compound & space group & method & result \\
\hline
La$_{6}$S$_{12}$U & R$\bar{3}$, No. 148 & r2SCAN+rVV10 & effective mass of holes in the a–b plane 3.6 m0; hole effective mass along the c axis 14 m0 \\
Cs$_{2}$HfO$_{3}$ & Cmcm, No. 63 & r2SCAN & hole effective mass along the c axis 2.4 m0; hole effective mass along the b axis 4.0 m0; effective hole mass parallel to a 15 m0 \\
C$_{14}$H$_{11}$NO$_{2}$S & P$\bar{1}$, No. 2 & r2SCAN+rVV10 & hole effective mass at 23 degrees from the crystallographic a direction 2.4 m0; effective mass of holes at an angle of 18° to [1$\bar{1}$0] 23 m0; m* of holes at 4° from the normal to (001) 31 m0 \\
H$_{9}$InN$_{2}$O$_{8}$P$_{2}$ & Fdd2, No. 43 & r2SCAN & effective hole mass parallel to a 7.5 m0; hole effective mass along the c axis 7.8 m0 \\
C$_{15}$H$_{10}$BBrF$_{2}$N$_{2}$ & P$\bar{1}$, No. 2 & r2SCAN+rVV10 & effective mass of holes at an angle of 4° to [1$\bar{1}$0] 1.9 m0; effective mass of holes at an angle of 6° to [110] 19 m0 \\
dioptase (CuSiO$_{3}$·H$_{2}$O) & - & r2SCAN & effective mass of holes in the a–b plane 10 m0; hole effective mass along the c axis 8.7 m0 \\
Br$_{3}$I$_{3}$Ti$_{2}$ & P$\bar{6}$2m, No. 189 & r2SCAN+U+rVV10 & effective mass of holes in the a–b plane 7.9 m0; hole effective mass along the c axis 1.2 m0 \\
Cl$_{3}$Na & Pnma, No. 62 & r2SCAN & effective hole mass parallel to a 3.8 m0; hole effective mass along the b axis 5.6 m0; hole effective mass along the c axis 19 m0 \\